Computed values

α-Al<sub>2</sub>O<sub>3</sub>(0001) hydroxylated to 15.3 bridging OH/nm², reaction O-H* + SnMe(NMe2)3 → O-SnMe(NMe2)2* + HNMe2 (first ligand exchange), 1.37 nm² cell / transition-state theory on r2SCAN+rVV10 (remark: this method missed its lab check on barriers) / log10 of the rate constant of crossing the barrier in s⁻¹ (from the adsorbed state, 100 °C) 4.8 / log10 of the rate constant of crossing the barrier in s⁻¹ (from the adsorbed state, 200 °C) 6.5 / log10 of the rate constant of crossing the barrier in s⁻¹ (from the adsorbed state, 300 °C) 7.6 / log10 of the rate constant of crossing the barrier in s⁻¹ (from the adsorbed state, 400 °C) 8.4
α-cristobalite SiO<sub>2</sub>(101) with single silanols (one OH per surface Si) at 4.9 per nm², reaction O-Ti(C5H5)(NMe2)2* + O3 → O-Ti(NMe2)2(C5H5O3)* (oxidant's insertion; following O-H* + TiCp(NMe2)3 → O-Ti(C5H5)(NMe2)2* + HNMe2; the grafted Ti is bonded to one O of the surface), 1.63 nm² cell / transition-state theory on rev-vdW-DF2//r2SCAN+rVV10 (remark: not checked against measurements; a higher saddle may lie on the way; an electron probably moves on adsorption; one determinant describes ozone poorly; the surface has already gained unpaired spins) / log10 of the rate constant of crossing the barrier in s⁻¹ (from the adsorbed state, 100 °C) 3.0 / log10 of the rate constant of crossing the barrier in s⁻¹ (from the adsorbed state, 200 °C) 4.9 / log10 of the rate constant of crossing the barrier in s⁻¹ (from the adsorbed state, 300 °C) 6.2 / log10 of the rate constant of crossing the barrier in s⁻¹ (from the adsorbed state, 400 °C) 7.0
β-Si<sub>3</sub>N<sub>4</sub>(0001) surface with 6.0 NH<sub>2</sub> and 6.0 NH groups per nm², etch step (*N)2TiF2 + HF(g) + H2O(g) → (*N)TiF3 + *NH + H2O(g) (HF breaking the Ti-N back bond, with H2O as the proton's relay; once the site has reacted with 1 HF; Ti in place of the reacting Si atom; the site also has a dative bond to *NH2), 1.50 nm² cell / transition-state theory on RPBE//r2SCAN+rVV10 (remark: r2SCAN+rVV10 missed its lab check on barriers) / log10 of the rate constant of crossing the barrier in s⁻¹ (from the adsorbed state, 25 °C) -6.4 / log10 of the rate constant of crossing the barrier in s⁻¹ (from the adsorbed state, 250 °C) 1.2 / log10 of the rate constant of crossing the barrier in s⁻¹ (from the adsorbed state, 600 °C) 5.3
H-Ge(111) surface with each top Ge atom singly terminated, etch step (*Ge)GeF3 + HF(g) + H2O(g) → *GeH + GeF4(g) + H2O(g) (HF breaking the last Ge-Ge back bond, with H2O as the proton's relay; once the site has reacted with 2 HF), 1.25 nm² cell / transition-state theory on RPBE//r2SCAN+rVV10 (remark: r2SCAN+rVV10 missed its lab check on barriers; a barrierless path may exist; a lower path may exist; other bonds change too) / log10 of the rate constant of crossing the barrier in s⁻¹ (from the adsorbed state, 25 °C) -25.0 / log10 of the rate constant of crossing the barrier in s⁻¹ (from the adsorbed state, 250 °C) -9.3